Calculated properties

When the ligand transfer F* + Hhfac → hfac* + HF, which hands hfac to the added Al atom (originally bonded to 5 F) on α-AlF3(01-12) with one extra AlF3 formula unit (periodic surface cell, 1.92 nm² in area) is calculated with ωB97M-V//r2SCAN+rVV10 (remark: r2SCAN+rVV10 missed its lab check on barriers; a higher saddle may lie on the way; a lower path may exist; the barrier may be largely the molecule's release from another site; the product has a lower form), the overall barrier height with desorption, max(E_j − E_i) for state j after state i is 2.29 eV.
When a Ga atom (neighbours O at 1.81, 1.83, 1.86 and 1.87 Å; nearest metal Ga at 3.02 Å; 2.45 Å from the defect) at interstitial H (charge +1; as a hydroxyl; nearest metals Ga at 2.4 Å, Ga at 2.5 Å, Ga at 2.6 Å, Ga at 3.0 Å and Ga at 3.4 Å) in amorphous In-Ga-O with In:Ga = 1:5 is calculated with r2SCAN (remark: such values missed their lab check; a learned potential made the glass), the ⁷¹Ga quadrupolar coupling constant C_Q is 14.7 MHz and the electric field gradient asymmetry parameter is 0.83.
We ran r2SCAN molecular dynamics on the recoil ejection of Cl from the surface of initially clean a-HfO2 carrying 0.8 HCl per square nanometre (Cl recoil perpendicular to and away from the surface, outermost site, 1 Cl–Hf surface bond, cell area 1.19 nm², 0 K) (remark: not checked against measurements; it probably comes clear as an ion, and the cost of making it neutral is counted; a learned potential made the glass) and found that its recoil ejection threshold is 6.07 eV and its ratio of the recoil energy threshold to the removal energy with atoms held fixed is 1.10.
When a Zn atom (bonded to 4 O at 1.91 to 2.00 Å) in In-Ga-Zn oxide (amorphous, 1:3:6 metal atomic ratio) (sample 6, generated by quenching, no defect introduced) is calculated with LAK on r2SCAN geometries (remark: such values missed their lab check; a learned potential made the glass; the sign means little, as η is near 1), the ⁶⁷Zn quadrupole coupling C_Q (eQV_zz/h) is -11.9 MHz.
When the band of the C-H stretch of CH3 bonded to N (the lower in wavenumber of 2 such; 2 modes per cell) at the reacting site after the step SiMe3(NMe2) → SiMe3* + NMe2* on clean Rh(111) (computational cell 1.0 nm² in area) is calculated with r2SCAN+rVV10 (remark: such values missed their lab check in r2SCAN+rVV10; the product may have lower forms), the intensity-weighted band centre (harmonic) is 2832 cm^-1, the anharmonic vibrational frequency in the Morse approximation is 2670 cm^-1 and the harmonic vibrational frequency upon H-to-D isotopic substitution is 2055 cm^-1.
We ran HSE06 on the Fe-Ge pair (Fe_Ga–Ge_Ga) in wurtzite GaN in P63mc (charge +1, spin 5/2, about Cs symmetry, nucleus: Ga with 4 N at 1.93 to 1.99 Å, 3.18 Å from the atom with the most spin, mean of 2 alike) and found that its ⁶⁹Ga quadrupolar coupling constant C_Q is 12.8 MHz, its asymmetry parameter η is 0.42, its spin-up minus spin-down electron count in the atom's Voronoi cell is 0.009 electrons, its local s-channel spin population (PAW-sphere projection) is 0.002 electrons, its p-orbital spin population in the atom's PAW sphere is 0.005 electrons and its N_d↑ − N_d↓ in the atom's PAW sphere is 0.004 electrons.
When CH3C(C)NC adsorbed on Al/Co-terminated CoAl(110) precovered with 14.3 Al per nm² (0.91 nm² cell) is calculated with RPBE//rev-vdW-DF2 (remark: the same calculation in rev-vdW-DF2 missed its lab check on clean surfaces), the formation energy w.r.t. CH4(g) + NH3(g) + H2(g) is 6.71 eV.
We ran r2SCAN+rVV10 on the reaction O-H* + ZnEt2 → O-ZnEt* + C2H6 (first ligand exchange) on Ge(100)-(2×1), with one OH and one H on each dimer, and every OH on the same side of the row (1.28 nm² cell) and found that its transition-state interatomic distance of the H–C bond made in the reaction is 1.44 Å, its transition-state interatomic distance of the Zn–O bond made in the reaction is 2.23 Å, its R(O-H) in the transition-state geometry, bond broken is 1.21 Å, its R(Zn-C) in the transition-state geometry, bond broken is 2.14 Å and its lower bound on the TS imaginary frequency is 1165 cm^-1.